Calculated properties

With OFR2, we obtain for tetragonal Hf2Si (space group I4/mcm) (under uniaxial strain of +1.5% in the [100] direction) a density of states within about 0.2 eV of the Fermi level of 0.397 states/eV per atom, an energy relative to the unstrained cell of 2.783 meV/atom and a uniaxial stress, positive in tension of 3.369 GPa. With PBEsol, we obtain for Pt7Cu (space group Fm-3m) a density of states within about 0.2 eV of the Fermi level of 1.180 states/eV per atom. Calculations on orthorhombic Cu2AgRh (space group Pmm2) with HSE03 yield a density of states within about 0.2 eV of the Fermi level of 0.477 states/eV per atom. With r2SCAN, we obtain for a 2D form of TiOCl a density of states within about 0.2 eV of the Fermi level of 0.540 states/eV per atom. Calculations on Pb3Te4 (space group R-3m) with HSE06 yield a density of states within about 0.2 eV of the Fermi level of 0.483 states/eV per atom. Calculations on tetragonal Cu2Ge (space group P4/nmm) with TM yield a density of states within about 0.2 eV of the Fermi level of 0.346 states/eV per atom. With PBEsol, we obtain for ScRhIn5 (space group P4/mmm) (+1% uniaxial strain along [100], other dimensions held) a density of states within about 0.2 eV of the Fermi level of 0.334 states/eV per atom, an energy relative to the unstrained cell of 0.898 meV/atom and a uniaxial stress, positive in tension of 1.420 GPa. Calculations on orthorhombic Ni3B2 (space group Immm) (under uniaxial strain of +1% in the [001] direction) with r2SCAN yield a density of states within about 0.2 eV of the Fermi level of 0.352 states/eV per atom, an energy relative to the unstrained cell of 0.451 meV/atom and a uniaxial stress, positive in tension of 1.867 GPa. Calculations on cubic Rh3V (space group Pm-3m) (-0.8% (001) biaxial strain) with r2SCAN (remark: doubtful: the average over energy may be far from the value at the Fermi level itself, and can even change the other way) yield a density of states within about 0.2 eV of the Fermi level of 0.552 states/eV per atom. Calculations on tetragonal PbInTeF (space group P4/nmm) with WC yield a density of states within about 0.2 eV of the Fermi level of 0.439 states/eV per atom. With GFN1-xTB (tight binding), we obtain for monoclinic Nb2PtS6 (space group C2/m) (-2.4% (001) biaxial strain) a density of states within about 0.2 eV of the Fermi level of 0.264 states/eV per atom. With PBEsol, we obtain for trigonal In2CuAg2Ni (space group P3m1) a density of states within about 0.2 eV of the Fermi level of 0.323 states/eV per atom. Calculations on tetragonal Sn4AgPd (space group P4/mmm) with r2SCAN+SOC yield a density of states within about 0.2 eV of the Fermi level of 0.368 states/eV per atom. Calculations on rhombohedral GaCuSTe (space group R3m) with LDA yield a density of states within about 0.2 eV of the Fermi level of 0.204 states/eV per atom and a mean Fermi velocity of 2.955 10⁵ m/s. Calculations on Pt7In (space group Fm-3m) with N12-SX (remark: doubtful) yield a density of states within about 0.2 eV of the Fermi level of 0.949 states/eV per atom. Calculations on monoclinic Sn2TiS2Te2Se2 (space group C2/m) with rev-vdW-DF2 yield a density of states within about 0.2 eV of the Fermi level of 0.334 states/eV per atom. Calculations on BaCu2InSe3S (space group Cm) (-1.5% uniaxial strain along [010]) with r2SCAN yield a density of states within about 0.2 eV of the Fermi level of 0.397 states/eV per atom, an energy relative to the unstrained cell of 1.253 meV/atom and a uniaxial stress, positive in tension of -1.009 GPa. Calculations on tetragonal PtPd2V3 (space group P4/mmm) with AM05 yield a density of states within about 0.2 eV of the Fermi level of 0.850 states/eV per atom. Calculations on SnReS2Se2 (space group Pm) (at 4 GPa) with r2SCAN+rVV10 yield a density of states within about 0.2 eV of the Fermi level of 0.575 states/eV per atom. With r2SCAN, we obtain for MoNbAs3 (space group C2/m) (-0.8% biaxial strain in the (100) plane) a density of states within about 0.2 eV of the Fermi level of 0.442 states/eV per atom, an energy relative to the unstrained cell of 1.571 meV/atom and a mean in-plane stress, positive in tension of -1.745 GPa. Calculations on tetragonal NiFe6Ge (space group P4/mmm) with r2SCAN yield a density of states within about 0.2 eV of the Fermi level of 0.669 states/eV per atom, a spin polarisation near the Fermi level of -51.30 % and a largest spin moment on one atom of 2.632 μB. Calculations on tetragonal Fe2ThSi2 (space group I4/mmm) with optB86b-vdW yield a density of states within about 0.2 eV of the Fermi level of 0.623 states/eV per atom. With mBEEF, we obtain for tetragonal Ga4AgPd3Ca2 (space group P-4m2) (+0.5% (001) biaxial strain) a density of states within about 0.2 eV of the Fermi level of 0.509 states/eV per atom. Calculations on Hf3CrAl2C2 (space group P3m1) (on the lattice of Ti3CrAl2C2) with r2SCAN yield a density of states within about 0.2 eV of the Fermi level of 0.367 states/eV per atom. Calculations on monoclinic Bi3PtNi (space group P21/m) with LDA yield a density of states within about 0.2 eV of the Fermi level of 0.512 states/eV per atom. With MS0, we obtain for tetragonal Al3Pt2Ta (space group P4/mmm) a density of states within about 0.2 eV of the Fermi level of 0.395 states/eV per atom. Calculations on L10 NiFe (space group P4/mmm) with PBEsol yield a density of states within about 0.2 eV of the Fermi level of 0.636 states/eV per atom, a mean Fermi velocity of 4.494 10⁵ m/s, a spin polarisation near the Fermi level of -29.70 % and a largest spin moment on one atom of 2.523 μB. As measured, Fe0.5Ni0.5 (alloy, Fm-3m) has an ordered moment of 2.6 μB (for Fe, neutron diffraction and magnetometry). With AM05, we obtain for cubic Fe7Mn (space group Im-3m) a density of states within about 0.2 eV of the Fermi level of 1.129 states/eV per atom, a spin polarisation near the Fermi level of 51.12 % and a largest spin moment on one atom of 2.098 μB. Calculations on monoclinic MnGeSe4 (space group C2/m) (with the lattice vectors of MnGeS4) with MS0 yield a density of states within about 0.2 eV of the Fermi level of 0.227 states/eV per atom, a spin polarisation near the Fermi level of 1.28 % and a largest spin moment on one atom of 2.841 μB. Calculations on tetragonal Fe4MnV5 (space group P4/mmm) with r2SCAN (remark: doubtful) yield a density of states within about 0.2 eV of the Fermi level of 0.690 states/eV per atom, a spin polarisation near the Fermi level of 29.44 %, a largest spin moment on one atom of 2.904 μB and an orbital moment of the most magnetic element of 0.043 μB. With r2SCAN, we obtain for ZrNiSi3 (space group Cmmm) (at 3 GPa) a density of states within about 0.2 eV of the Fermi level of 0.197 states/eV per atom. Calculations on layered perovskite Sr2MoO4 (space group I4/mmm) (+1% uniaxial strain along [001]) with rMGGAC yield a density of states within about 0.2 eV of the Fermi level of 0.317 states/eV per atom.